{"formula": "SrGe2Te3", "sg": "P-3m1, trigonal", "xc": "M06-SX", "computed E_gap [eV]": 1.77}
{"formula": "Ta2AgCu", "sg": "P4mm, tetragonal", "xc": "DFT-r2SCAN", "crystal density [g cm⁻³]": 13.54, "average nearest-neighbor distance ⟨dNN⟩ [Å]": 2.740, "unit-cell parameter a [Å]": 3.322, "c-axis lattice parameter [Å]": 5.928, "avg. NN distance at the Ta site (14 neighbors) [Å]": 2.971}